First-principles data

* CrVB2 (Amm2, no. 38), at a pressure of 5 GPa: DFT (PBEsol) average DOS within approximately ±0.2 eV of the Fermi level 0.536 states/eV per atom, average electron speed at the Fermi level 3.588 10⁵ m/s
* Sc3MgO (Pm-3m, no. 221): hybrid DFT (HSE06) average DOS within approximately ±0.2 eV of the Fermi level 0.426 states/eV per atom
* ordered Sn0.5Ge0.25Si0.25 (P3m1, no. 156), -0.75% equibiaxial strain in (11-20): hybrid DFT (HSE06) average DOS within approximately ±0.2 eV of the Fermi level 0.140 states/eV per atom
* Al2Ag2Mg (C2/m, no. 12), +3.6% equibiaxial strain in (001), other strain components zero: hybrid DFT (HSE06) average DOS within approximately ±0.2 eV of the Fermi level 0.201 states/eV per atom, mean in-plane normal stress in the tension-positive convention 6.083 GPa